{"compound": "Ag8Y", "space_group": "I4/mmm, #139", "method": "GGA-PBEsol", "average DOS within approximately ±0.2 eV of the Fermi level [states/eV per atom]": 0.414}
{"compound": "CuPd6Ba2P", "space_group": "R-3m, #166", "method": "r²SCAN", "average DOS within approximately ±0.2 eV of the Fermi level [states/eV per atom]": 0.245}
{"compound": "In3AgLa2", "space_group": "P3m1, #156", "system": "(11-20) facet, t_film = 4.9 Å", "method": "r²SCAN", "average DOS within approximately ±0.2 eV of the Fermi level [states/eV per atom]": 1.006}
{"compound": "Ti2Ge", "space_group": "P-62m", "system": "(10-10) surface, 11.9 Å film", "method": "GGA-PBEsol", "average DOS within approximately ±0.2 eV of the Fermi level [states/eV per atom]": 1.014}
{"compound": "Mo2Zn", "system": "(10-10) film, about 12 Å thick ({211} on the underlying cubic axes), with Nb for the outermost Mo", "method": "GGA-PBEsol", "average DOS within approximately ±0.2 eV of the Fermi level [states/eV per atom]": 0.719, "degree of spin polarisation around EF [%]": 1.35, "maximum site-projected spin moment [μ_B]": 0.038}
{"compound": "CuNiPdLa2", "space_group": "P21/m, #11", "system": "(010) facet, t_film = 6.2 Å", "method": "r²SCAN", "average DOS within approximately ±0.2 eV of the Fermi level [states/eV per atom]": 0.623}
{"compound": "Zr3CoNi2Al3", "system": "(10-10) film, about 12 Å thick (on the ordered crystal's own axes), with Pt for the outermost Ni", "method": "TASK", "average DOS within approximately ±0.2 eV of the Fermi level [states/eV per atom]": 0.648}
{"compound": "TaSnPt2Se8", "space_group": "Pm", "system": "sheet, 1 layer", "method": "r2SCAN+D3(BJ)", "average DOS within approximately ±0.2 eV of the Fermi level [states/eV per atom]": 0.292}
{"compound": "CoScC2", "system": "thin (100)-oriented layer, approx. thickness 12 Å, Ni instead of the outermost Co", "method": "r²SCAN", "average DOS within approximately ±0.2 eV of the Fermi level [states/eV per atom]": 0.353}
{"compound": "YScIr", "space_group": "P-62m", "system": "(10-10) surface, 6.1 Å film", "method": "GGA-PBEsol", "average DOS within approximately ±0.2 eV of the Fermi level [states/eV per atom]": 1.197}
{"compound": "Cr3W2V", "space_group": "P4/mmm, #123", "method": "r²SCAN", "average DOS within approximately ±0.2 eV of the Fermi level [states/eV per atom]": 0.564}
{"compound": "Bi2Ni", "space_group": "Pa-3, #205", "system": "(110) facet, t_film = 9.2 Å", "method": "HSE", "average DOS within approximately ±0.2 eV of the Fermi level [states/eV per atom]": 0.397}
{"compound": "ZnCuRhHf", "space_group": "F-43m, #216", "system": "(110) facet, t_film = 6.6 Å", "method": "r²SCAN", "average DOS within approximately ±0.2 eV of the Fermi level [states/eV per atom]": 0.643}
{"compound": "ZrScGe", "space_group": "P4/nmm, #129", "system": "(001) facet, t_film = 7.5 Å", "method": "GAM", "average DOS within approximately ±0.2 eV of the Fermi level [states/eV per atom]": 0.735}
{"compound": "wolframite-type MoFeO4", "system": "(110) facet, t_film = 10.7 Å", "method": "SCAN+rVV10", "remark": "doubtful", "average DOS within approximately ±0.2 eV of the Fermi level [states/eV per atom]": 0.421, "degree of spin polarisation around EF [%]": -60.36, "maximum site-projected spin moment [μ_B]": 3.899}
{"compound": "Zn4Ba3Ge2", "space_group": "C2/m, #12", "system": "(110) facet, t_film = 4.1 Å", "method": "GGA-PBEsol", "remark": "doubtful", "average DOS within approximately ±0.2 eV of the Fermi level [states/eV per atom]": 0.401}
{"compound": "Hf4AlC2Se", "space_group": "P-6m2", "system": "(11-20) surface, 5.0 Å film", "method": "r²SCAN", "average DOS within approximately ±0.2 eV of the Fermi level [states/eV per atom]": 0.581}
{"compound": "RuRhZnSn", "space_group": "F-43m", "system": "(110) surface, 8.7 Å film", "method": "SOGGA", "remark": "doubtful", "average DOS within approximately ±0.2 eV of the Fermi level [states/eV per atom]": 0.678}
{"compound": "NiCo3Mn4", "space_group": "I4/mmm, #139", "system": "(100) facet, t_film = 8.0 Å", "method": "GGA-PBEsol", "average DOS within approximately ±0.2 eV of the Fermi level [states/eV per atom]": 1.203, "degree of spin polarisation around EF [%]": 29.53, "maximum site-projected spin moment [μ_B]": 3.388}
{"compound": "Ni5GeAs2", "space_group": "Immm, #71", "system": "(001) facet, t_film = 5.6 Å", "method": "r2SCAN+rVV10", "average DOS within approximately ±0.2 eV of the Fermi level [states/eV per atom]": 0.905}
{"compound": "V2Te3", "space_group": "C2/m, #12", "system": "freestanding sheet, 2 ML", "method": "BEEF-vdW", "average DOS within approximately ±0.2 eV of the Fermi level [states/eV per atom]": 0.616}
{"compound": "Au5PdCa6", "space_group": "Cmmm, #65", "system": "(010) facet, t_film = 7.5 Å", "method": "r²SCAN", "remark": "doubtful", "average DOS within approximately ±0.2 eV of the Fermi level [states/eV per atom]": 0.546}
{"compound": "Pd4Ge", "space_group": "Cmmm, #65", "system": "(100) facet, t_film = 8.0 Å", "method": "LDA", "average DOS within approximately ±0.2 eV of the Fermi level [states/eV per atom]": 0.432}
{"compound": "Pd3Mo2", "space_group": "I4/mmm, #139", "method": "GGA-PBEsol", "average DOS within approximately ±0.2 eV of the Fermi level [states/eV per atom]": 0.889}
{"compound": "MgNbPt2", "space_group": "P4/mmm", "system": "(110) surface, 6.1 Å film", "method": "r²SCAN", "average DOS within approximately ±0.2 eV of the Fermi level [states/eV per atom]": 0.529}
{"compound": "ZnCu2Mg4", "space_group": "R-3m, #166", "system": "(0001) facet, t_film = 7.0 Å", "method": "HSEsol", "remark": "doubtful", "average DOS within approximately ±0.2 eV of the Fermi level [states/eV per atom]": 0.331}
{"compound": "In4Rh5Zr", "space_group": "P4/mmm, #123", "system": "(110) facet, t_film = 4.6 Å", "method": "HSE", "average DOS within approximately ±0.2 eV of the Fermi level [states/eV per atom]": 0.430}
{"compound": "HfCrAl4", "space_group": "Pmma", "system": "(001) surface, 19.7 Å film", "method": "HSE", "average DOS within approximately ±0.2 eV of the Fermi level [states/eV per atom]": 0.328, "degree of spin polarisation around EF [%]": 4.15, "maximum site-projected spin moment [μ_B]": 3.691}
{"compound": "ZnCaBa", "space_group": "C2/m, #12", "system": "(010) facet, t_film = 8.8 Å", "method": "GGA-PBEsol", "average DOS within approximately ±0.2 eV of the Fermi level [states/eV per atom]": 1.178}
{"compound": "Ta2ZrC3", "space_group": "I4/mmm, #139", "method": "r2SCAN+rVV10", "average DOS within approximately ±0.2 eV of the Fermi level [states/eV per atom]": 0.286}
{"compound": "Al5Co2", "space_group": "R-3m, #166", "system": "(11-20) facet, t_film = 6.9 Å", "method": "GGA-PBEsol", "average DOS within approximately ±0.2 eV of the Fermi level [states/eV per atom]": 0.744, "degree of spin polarisation around EF [%]": -32.17, "maximum site-projected spin moment [μ_B]": 1.159}
{"compound": "Ti6CoCu", "space_group": "I4/mmm", "system": "(100) surface, 10.5 Å film", "method": "N12", "average DOS within approximately ±0.2 eV of the Fermi level [states/eV per atom]": 1.313}